Relaxed structures from a DFT study of these cases:
- RuO4 adsorbed on a full inhibitor layer of butyl(dimethylamino)dimethylsilane (bound by SiMe2(nBu)(NMe2) → SiC8H20N* + ½ H2; 1.3 per nm²) on bare Cu(111)
- the reaction RuO4 → RuO3* + O* at a full inhibitor layer of butyl(dimethylamino)dimethylsilane (bound by SiMe2(nBu)(NMe2) → SiC8H20N* + ½ H2; 1.3 per nm²) on bare Cu(111)
- RuO4 adsorbed on a full inhibitor layer of butyl(dimethylamino)dimethylsilane (bound by SiMe2(nBu)(NMe2) → SiC8H20N* + ½ H2; 1.3 per nm²), less one molecule per cell, on bare Cu(111)
- the reaction RuO4 → RuO3* + O* at a full inhibitor layer of butyl(dimethylamino)dimethylsilane (bound by SiMe2(nBu)(NMe2) → SiC8H20N* + ½ H2; 1.3 per nm²), less one molecule per cell, on bare Cu(111)

They can include metastable forms and reference structures, such as a clean host or a free molecule. Learned potentials proposed many of the starting structures, and made any amorphous part.

A slab (C8Cu108H20NO4RuSi), relaxed in r2SCAN+rVV10 with the first 54 atoms held:
143
Lattice="13.0813 0 0 -6.5407 11.3288 0 0 0 25" pbc="T T F"
Cu 2.907 0 6
Cu 7.267 0 6
Cu 11.628 0 6
Cu 0.727 1.259 6
Cu 5.087 1.259 6
Cu 9.448 1.259 6
Cu -1.454 2.518 6
Cu 2.907 2.518 6
Cu 7.267 2.518 6
Cu 0.727 3.776 6
Cu 5.087 3.776 6
Cu 9.448 3.776 6
Cu -1.454 5.035 6
Cu 2.907 5.035 6
Cu 7.267 5.035 6
Cu -3.634 6.294 6
Cu 0.727 6.294 6
Cu 5.087 6.294 6
Cu -1.454 7.553 6
Cu 2.907 7.553 6
Cu 7.267 7.553 6
Cu -3.634 8.811 6
Cu 0.727 8.811 6
Cu 5.087 8.811 6
Cu -5.814 10.07 6
Cu -1.453 10.07 6
Cu 2.907 10.07 6
Cu 1.454 0 8.056
Cu 5.814 0 8.056
Cu 10.174 0 8.056
Cu -0.727 1.259 8.056
Cu 3.634 1.259 8.056
Cu 7.994 1.259 8.056
Cu 1.454 2.518 8.056
Cu 5.814 2.518 8.056
Cu 10.174 2.518 8.056
Cu -0.727 3.776 8.056
Cu 3.634 3.776 8.056
Cu 7.994 3.776 8.056
Cu -2.907 5.035 8.056
Cu 1.454 5.035 8.056
Cu 5.814 5.035 8.056
Cu -0.727 6.294 8.056
Cu 3.634 6.294 8.056
Cu 7.994 6.294 8.056
Cu -2.907 7.553 8.056
Cu 1.454 7.553 8.056
Cu 5.814 7.553 8.056
Cu -5.087 8.811 8.056
Cu -0.727 8.811 8.056
Cu 3.634 8.811 8.056
Cu -2.907 10.07 8.056
Cu 1.454 10.07 8.056
Cu 5.814 10.07 8.056
Cu 2.176 1.241 10.089
Cu 10.894 1.243 10.11
Cu 6.529 1.25 10.086
Cu -0.011 2.504 10.082
Cu 4.349 2.499 10.086
Cu 8.714 2.509 10.078
Cu -2.176 3.8 10.117
Cu 2.175 3.763 10.082
Cu 6.532 3.76 10.08
Cu -0.017 5.022 10.092
Cu 4.362 5.027 10.114
Cu 8.728 5.049 10.13
Cu -2.205 6.284 10.141
Cu 2.158 6.288 10.143
Cu 6.526 6.287 10.108
Cu -0.004 7.531 10.086
Cu 4.344 7.52 10.089
Cu -2.174 8.785 10.104
Cu 2.19 8.796 10.114
Cu 6.553 8.8 10.082
Cu -4.376 10.061 10.107
Cu -0.006 10.064 10.081
Cu 4.34 10.077 10.088
Cu -2.182 11.317 10.08
Cu 2.17 11.305 10.121
Cu 6.526 11.312 10.117
Cu 8.72 7.515 10.156
Cu 5.066 8.804 11.974
Cu 2.925 0.003 12.124
Cu 7.231 0.004 12.133
Cu 5.079 1.241 12.133
Cu 0.752 1.282 12.11
Cu 9.419 1.264 12.129
Cu -1.455 2.528 12.096
Cu 2.914 2.497 12.135
Cu 7.254 2.486 12.125
Cu 0.74 3.737 12.103
Cu 5.075 3.724 12.124
Cu 9.443 3.736 12.104
Cu 7.253 4.948 12.088
Cu 2.893 4.983 12.13
Cu -1.453 7.556 12.147
Cu -3.614 8.815 12.107
Cu 0.682 8.832 12.075
Cu -1.464 10.075 12.124
Cu 11.602 0.071 12.203
Cu -1.446 5.044 12.222
Cu 5.058 6.197 12.207
Cu 0.709 6.253 12.169
Cu 2.841 7.486 12.212
Cu 7.288 7.529 12.152
Cu -5.742 10.082 12.196
Cu 2.841 10.115 12.219
Cu 9.402 6.251 12.356
O 5.879 7.414 13.537
O 3.514 8.794 13.527
O 5.863 10.133 13.497
C -0.857 6.227 13.882
H -0.94 7.322 14.077
H 0.14 5.981 14.287
H 10.352 3.248 14.438
H -0.22 3.3 14.554
N 9.363 6.248 14.55
H 8.253 8.05 14.593
Ru 5.09 8.787 14.628
H 8.287 4.423 14.71
H 7.286 5.892 14.717
H -3.074 8.274 14.695
H 1.064 1.124 14.794
H 11.646 1.13 14.806
C -3.906 7.642 15.017
C 8.225 5.452 15.066
Si -2.126 5.581 15.094
C 10.868 3.723 15.287
C -0.829 3.086 15.449
C -0.879 1.575 15.643
C 0.505 0.95 15.722
H -6.093 11.2 15.873
H -3.984 7.687 16.11
H 10.255 3.502 16.171
H 8.209 5.449 16.164
H -0.293 3.542 16.291
O 5.127 8.811 16.293
H 11.628 1.343 16.547
H 1.088 1.382 16.54
C -1.738 6.284 16.787
H -1.562 7.36 16.769
H -0.832 5.811 17.173
H -2.539 6.082 17.503

A slab (C8Cu108H20NO4RuSi, net moment 1 μB), relaxed in r2SCAN+rVV10 with the first 54 atoms held:
143
Lattice="13.0813 0 0 -6.5407 11.3288 0 0 0 25" pbc="T T F"
Cu 2.907 0 6
Cu 7.267 0 6
Cu 11.628 0 6
Cu 0.727 1.259 6
Cu 5.087 1.259 6
Cu 9.448 1.259 6
Cu -1.454 2.518 6
Cu 2.907 2.518 6
Cu 7.267 2.518 6
Cu 0.727 3.776 6
Cu 5.087 3.776 6
Cu 9.448 3.776 6
Cu -1.454 5.035 6
Cu 2.907 5.035 6
Cu 7.267 5.035 6
Cu -3.634 6.294 6
Cu 0.727 6.294 6
Cu 5.087 6.294 6
Cu -1.454 7.553 6
Cu 2.907 7.553 6
Cu 7.267 7.553 6
Cu -3.634 8.811 6
Cu 0.727 8.811 6
Cu 5.087 8.811 6
Cu -5.814 10.07 6
Cu -1.453 10.07 6
Cu 2.907 10.07 6
Cu 1.454 0 8.056
Cu 5.814 0 8.056
Cu 10.174 0 8.056
Cu -0.727 1.259 8.056
Cu 3.634 1.259 8.056
Cu 7.994 1.259 8.056
Cu 1.454 2.518 8.056
Cu 5.814 2.518 8.056
Cu 10.174 2.518 8.056
Cu -0.727 3.776 8.056
Cu 3.634 3.776 8.056
Cu 7.994 3.776 8.056
Cu -2.907 5.035 8.056
Cu 1.454 5.035 8.056
Cu 5.814 5.035 8.056
Cu -0.727 6.294 8.056
Cu 3.634 6.294 8.056
Cu 7.994 6.294 8.056
Cu -2.907 7.553 8.056
Cu 1.454 7.553 8.056
Cu 5.814 7.553 8.056
Cu -5.087 8.811 8.056
Cu -0.727 8.811 8.056
Cu 3.634 8.811 8.056
Cu -2.907 10.07 8.056
Cu 1.454 10.07 8.056
Cu 5.814 10.07 8.056
Cu 2.19 1.244 10.136
Cu 6.549 1.242 10.081
Cu 10.889 1.247 10.076
Cu -0.008 2.501 10.083
Cu 4.333 2.536 10.064
Cu 8.701 2.505 10.104
Cu 6.539 3.742 10.115
Cu -2.173 3.787 10.122
Cu 2.171 3.752 10.11
Cu -0.016 5.032 10.089
Cu 4.345 5.042 10.07
Cu 8.721 5.04 10.131
Cu -2.218 6.269 10.129
Cu 2.153 6.293 10.128
Cu 6.529 6.275 10.081
Cu 4.336 7.543 10.107
Cu 8.722 7.511 10.129
Cu -0.011 7.551 10.099
Cu -2.183 8.779 10.096
Cu 2.175 8.798 10.104
Cu 6.532 8.797 10.075
Cu -4.352 10.075 10.115
Cu -0.003 10.058 10.111
Cu 4.341 10.061 10.109
Cu -2.191 11.322 10.075
Cu 2.166 11.299 10.134
Cu 6.538 11.314 10.081
Cu 5.089 1.373 11.984
Cu 0.692 1.228 12.115
Cu 9.481 1.253 12.107
Cu 11.627 2.507 12.106
Cu 0.728 3.721 12.102
Cu 9.443 3.747 12.106
Cu 5.07 3.84 12.097
Cu 2.9 5.008 12.115
Cu 7.234 5.014 12.116
Cu 5.081 6.286 12.118
Cu -1.474 7.527 12.122
Cu 7.222 7.536 12.102
Cu -3.673 8.784 12.104
Cu 5.114 8.805 12.118
Cu -1.492 10.003 12.09
Cu 7.245 10.049 12.116
Cu 5.091 11.327 12.117
Cu 7.253 -0.001 12.193
Cu 2.886 2.535 12.242
Cu -1.453 5.037 12.218
Cu 0.706 6.227 12.155
Cu 2.929 7.476 12.235
Cu 0.694 8.812 12.169
Cu 2.95 10.101 12.245
Cu -3.667 11.262 12.241
Cu 7.28 2.526 12.258
Cu 9.382 6.263 12.365
O 2.165 8.787 13.338
O 3.673 1.169 13.574
O 6.559 1.106 13.665
C -0.825 6.293 13.846
H -0.92 7.389 14.041
Ru 5.087 0.032 14.172
H 0.183 6.074 14.245
H 10.449 3.306 14.456
H -0.109 3.429 14.544
N 9.406 6.265 14.558
H 8.279 8.058 14.566
H 11.778 1.242 14.704
H 1.219 1.316 14.681
H 7.34 5.865 14.742
H -3.05 8.304 14.696
H 8.365 4.423 14.767
C -3.88 7.663 15.005
C 8.291 5.458 15.1
Si -2.06 5.645 15.092
C -2.109 3.786 15.297
C -0.713 3.169 15.43
O -1.558 10.212 15.404
C 0.653 1.04 15.58
C -0.739 1.65 15.555
H -5.925 11.278 15.619
H -3.966 7.721 16.097
H 10.378 3.553 16.191
H 8.28 5.483 16.198
H -0.182 3.598 16.289
H 1.231 1.391 16.439
H 11.781 1.366 16.452
H -1.507 7.478 16.696
C -1.654 6.398 16.755
H -0.726 5.959 17.13
H -2.431 6.196 17.498

A slab (C8Cu108H20NO4RuSi), relaxed in r2SCAN+rVV10 with the first 54 atoms held:
143
Lattice="13.0813 0 0 -6.5407 11.3288 0 0 0 25" pbc="T T F"
Cu 2.907 0 6
Cu 7.267 0 6
Cu 11.628 0 6
Cu 0.727 1.259 6
Cu 5.087 1.259 6
Cu 9.448 1.259 6
Cu -1.454 2.518 6
Cu 2.907 2.518 6
Cu 7.267 2.518 6
Cu 0.727 3.776 6
Cu 5.087 3.776 6
Cu 9.448 3.776 6
Cu -1.454 5.035 6
Cu 2.907 5.035 6
Cu 7.267 5.035 6
Cu -3.634 6.294 6
Cu 0.727 6.294 6
Cu 5.087 6.294 6
Cu -1.454 7.553 6
Cu 2.907 7.553 6
Cu 7.267 7.553 6
Cu -3.634 8.811 6
Cu 0.727 8.811 6
Cu 5.087 8.811 6
Cu -5.814 10.07 6
Cu -1.453 10.07 6
Cu 2.907 10.07 6
Cu 1.454 0 8.056
Cu 5.814 0 8.056
Cu 10.174 0 8.056
Cu -0.727 1.259 8.056
Cu 3.634 1.259 8.056
Cu 7.994 1.259 8.056
Cu 1.454 2.518 8.056
Cu 5.814 2.518 8.056
Cu 10.174 2.518 8.056
Cu -0.727 3.776 8.056
Cu 3.634 3.776 8.056
Cu 7.994 3.776 8.056
Cu -2.907 5.035 8.056
Cu 1.454 5.035 8.056
Cu 5.814 5.035 8.056
Cu -0.727 6.294 8.056
Cu 3.634 6.294 8.056
Cu 7.994 6.294 8.056
Cu -2.907 7.553 8.056
Cu 1.454 7.553 8.056
Cu 5.814 7.553 8.056
Cu -5.087 8.811 8.056
Cu -0.727 8.811 8.056
Cu 3.634 8.811 8.056
Cu -2.907 10.07 8.056
Cu 1.454 10.07 8.056
Cu 5.814 10.07 8.056
Cu 2.176 1.241 10.089
Cu 10.893 1.243 10.109
Cu 6.529 1.25 10.086
Cu -0.01 2.504 10.082
Cu 4.35 2.499 10.085
Cu 8.714 2.509 10.078
Cu -2.176 3.8 10.117
Cu 2.175 3.763 10.082
Cu 6.532 3.76 10.08
Cu -0.017 5.022 10.092
Cu 4.362 5.027 10.114
Cu 8.728 5.049 10.13
Cu -2.205 6.284 10.141
Cu 2.158 6.288 10.143
Cu 6.526 6.287 10.108
Cu -0.004 7.531 10.086
Cu 4.344 7.52 10.089
Cu -2.174 8.785 10.104
Cu 2.19 8.796 10.114
Cu 6.553 8.8 10.081
Cu -4.376 10.061 10.108
Cu -0.006 10.064 10.081
Cu 4.34 10.077 10.088
Cu -2.182 11.317 10.08
Cu 2.17 11.305 10.121
Cu 6.526 11.311 10.117
Cu 8.72 7.515 10.156
Cu 5.066 8.804 11.973
Cu 2.925 0.003 12.125
Cu 7.231 0.004 12.133
Cu 5.079 1.241 12.133
Cu 0.752 1.282 12.11
Cu 9.418 1.264 12.129
Cu -1.455 2.527 12.095
Cu 2.914 2.498 12.133
Cu 7.254 2.486 12.125
Cu 0.74 3.737 12.103
Cu 5.075 3.724 12.123
Cu 9.442 3.736 12.104
Cu 7.253 4.948 12.089
Cu 2.892 4.983 12.13
Cu -1.453 7.556 12.148
Cu -3.613 8.815 12.108
Cu 0.682 8.832 12.075
Cu -1.465 10.075 12.125
Cu 11.601 0.07 12.201
Cu -1.446 5.044 12.222
Cu 5.057 6.197 12.207
Cu 0.709 6.253 12.168
Cu 2.841 7.487 12.213
Cu 7.289 7.53 12.152
Cu -5.742 10.082 12.197
Cu 2.84 10.114 12.218
Cu 9.402 6.251 12.356
O 5.878 7.416 13.532
O 3.513 8.794 13.53
O 5.862 10.134 13.498
C -0.856 6.223 13.883
H -0.938 7.318 14.079
H 0.14 5.975 14.288
H 10.34 3.247 14.438
N 9.364 6.25 14.549
H -0.233 3.281 14.55
H 8.261 8.058 14.591
Ru 5.091 8.787 14.627
H 8.278 4.43 14.708
H 7.285 5.904 14.721
H -3.065 8.274 14.691
H 1.041 1.094 14.812
H 11.623 1.119 14.819
C -3.899 7.645 15.015
C 8.222 5.459 15.066
Si -2.128 5.578 15.093
C 10.859 3.719 15.285
C -0.841 3.076 15.448
C 0.479 0.933 15.741
C -0.901 1.566 15.653
H -6.127 11.185 15.903
H -3.976 7.692 16.107
H 10.246 3.503 16.17
H 8.21 5.455 16.165
H -0.3 3.534 16.285
O 5.146 8.791 16.293
H 11.604 1.346 16.558
H 1.062 1.368 16.558
C -1.74 6.277 16.787
H -1.555 7.352 16.771
H -0.838 5.797 17.176
H -2.544 6.081 17.501
